DFT results

When triclinic C<sub>10</sub>H<sub>10</sub>Cl<sub>2</sub>N<sub>2</sub> (P-1) is calculated with r²SCAN+rVV10, the modulus of elasticity in shear is 5.2 GPa, the Young's modulus E is 13.5 GPa, the ν is 0.30, the mass density is 1.50 g/cc, the B is 10.3 GPa and the elastic anisotropy (universal index) is 4.3.
When tetragonal Rh<sub>2</sub>Mg<sub>2</sub>La (P4/mbm) is calculated with DFT (r2SCAN), the bare intraband plasma frequency ħω_p is 3.93 eV, the lowest principal unscreened plasma frequency is 3.51 eV, the energy of the lowest plasmon mode is 8.57 eV, the solar-weighted absorptance of an optically thick sample is 46 %, the luminous transmittance of a 10 nm thick film is 19 % and the energy width ΔE of the hyperbolic window is 0.00 eV.